Computed values

Calculations on Ta₄Ti₃W (P4/mmm) with PET-OMAD-S (machine-learned potential) yield a shear modulus (Hill average) of 20.85 GPa, a Young's modulus (Hill average) of 59.69 GPa, an elastic constant C11 of 177.4 GPa, an elastic constant C12 of 141.9 GPa, an elastic constant C13 of 137.6 GPa and an elastic constant C33 of 145.8 GPa.
Calculations on Sn₅SiN₈ (R3̄m) with PET-OMat-S (machine-learned potential) yield a shear modulus (Hill average) of 104.0 GPa, a Young's modulus (Hill average) of 258.6 GPa, an elastic constant C11 of 333.1 GPa, an elastic constant C12 of 115.3 GPa, an elastic constant C13 of 50.32 GPa and an elastic constant C33 of 418.2 GPa.
With DFT (PBEsol), we obtain for antifluorite Rb₂O a shear modulus (Hill average) of 9.99 GPa, a Young's modulus (Hill average) of 26.70 GPa, an elastic constant C11 of 63.12 GPa, an elastic constant C12 of 9.33 GPa and an elastic constant C44 of 4.38 GPa.
Calculations on Sc6HfZrO2 (Cm) with MACE-MPA-0 (machine-learned potential) yield a shear modulus (Hill average) of 47.29 GPa, a Young's modulus (Hill average) of 121.1 GPa, a Poisson's ratio (Hill average) of 0.281, a longitudinal speed of sound in a polycrystal of 5.586 km/s, a transverse speed of sound in a polycrystal of 3.084 km/s and an elastic Debye temperature of 382.8 K.
With PET-OMat-S (machine-learned potential), we obtain for Fe₆AlGe (P4/mmm) a shear modulus (Hill average) of 59.10 GPa, a Young's modulus (Hill average) of 155.1 GPa, an elastic constant C11 of 166.5 GPa, an elastic constant C12 of 124.3 GPa, an elastic constant C13 of 121.7 GPa and an elastic constant C33 of 170.7 GPa.
With SevenNet-l3i5 (machine-learned potential), we obtain for Sr₂ScAuO₆ (Fm3̄m) a shear modulus (Hill average) of 65.13 GPa, a Young's modulus (Hill average) of 167.6 GPa, an elastic constant C11 of 231.4 GPa, an elastic constant C12 of 80.96 GPa, an elastic constant C44 of 59.15 GPa and a Poisson's ratio (Hill average) of 0.287.
Calculations on Hf5TaC6 (C2/m) with PET-OMAD-S (machine-learned potential) yield a shear modulus (Hill average) of 171.1 GPa, a Young's modulus (Hill average) of 415.8 GPa, a Poisson's ratio (Hill average) of 0.215, a longitudinal speed of sound in a polycrystal of 5.966 km/s, a transverse speed of sound in a polycrystal of 3.595 km/s and an elastic Debye temperature of 517.4 K.
With EAM (force field), we obtain for Fe₂Co₃PtNi₂ (Pmm2) a shear modulus (Hill average) of 54.56 GPa, a Young's modulus (Hill average) of 148.1 GPa, a Poisson's ratio (Hill average) of 0.357, a longitudinal speed of sound in a polycrystal of 4.740 km/s, a transverse speed of sound in a polycrystal of 2.234 km/s and an elastic Debye temperature of 332.5 K.
With SevenNet-l3i5 (machine-learned potential), we obtain for AgPt₂CoAl₄ (Cmmm) (remark: doubtful: it relaxed to a cell whose proportions differ from the given one's by over 8%) a shear modulus (Hill average) of 28.88 GPa, a Young's modulus (Hill average) of 81.79 GPa, a Poisson's ratio (Hill average) of 0.416, a longitudinal speed of sound in a polycrystal of 4.572 km/s, a transverse speed of sound in a polycrystal of 1.735 km/s and an elastic Debye temperature of 241.0 K.
Calculations on Mo₂Co₃Pt₂Ni (I4̄m2) with PET-OMat-S (machine-learned potential) yield a shear modulus (Hill average) of 107.9 GPa, a Young's modulus (Hill average) of 280.1 GPa, an elastic constant C11 of 346.1 GPa, an elastic constant C12 of 192.2 GPa, an elastic constant C13 of 177.7 GPa and an elastic constant C33 of 297.8 GPa.
Calculations on CaLi4P2 (R-3m) with PET-MAD-S 1.6 (machine-learned potential) yield a shear modulus (Hill average) of 40.46 GPa, a Young's modulus (Hill average) of 93.42 GPa, an elastic constant C11 of 116.0 GPa, an elastic constant C12 of 21.53 GPa, an elastic constant C13 of 8.91 GPa and an elastic constant C33 of 98.03 GPa.
With PET-OMat-S (machine-learned potential), we obtain for TbPtAs (F4̄3m) a shear modulus (Hill average) of 37.94 GPa, a Young's modulus (Hill average) of 101.4 GPa, an elastic constant C11 of 149.2 GPa, an elastic constant C12 of 80.21 GPa, an elastic constant C44 of 40.42 GPa and a Poisson's ratio (Hill average) of 0.336.
With SevenNet-l3i5 (machine-learned potential), we obtain for CsAgAu2Se2 (C2/c) a shear modulus (Hill average) of 3.00 GPa, a Young's modulus (Hill average) of 7.91 GPa, a highest zone-centre vibration of the computed cell of 233.2 cm⁻¹, an energy relative to the C2/m order with 67% unlike pairs of 2.014 meV/atom, a Poisson's ratio (Hill average) of 0.320 and a longitudinal speed of sound in a polycrystal of 1.351 km/s.
With PET-MAD-S 1.6 (machine-learned potential), we obtain for Li₉NTe₃ (Pm3̄m) a shear modulus (Hill average) of 26.20 GPa, a Young's modulus (Hill average) of 62.28 GPa, an elastic constant C11 of 63.14 GPa, an elastic constant C12 of 18.41 GPa, an elastic constant C44 of 29.12 GPa and a Poisson's ratio (Hill average) of 0.189.
With r2SCAN meta-GGA, we obtain for CsSbTe2 (R3m) a shear modulus (Hill average) of 14.71 GPa, a Young's modulus (Hill average) of 37.36 GPa, an elastic constant C11 of 43.24 GPa, an elastic constant C12 of 16.47 GPa and an elastic constant C13 of 18.59 GPa.
Calculations on FeCo₉Ni₂ (P3m1) with PET-OMat-S (machine-learned potential) yield a shear modulus (Hill average) of 84.98 GPa, a Young's modulus (Hill average) of 215.3 GPa, an elastic constant C11 of 285.7 GPa, an elastic constant C12 of 114.0 GPa, an elastic constant C13 of 68.56 GPa and an elastic constant C33 of 312.5 GPa.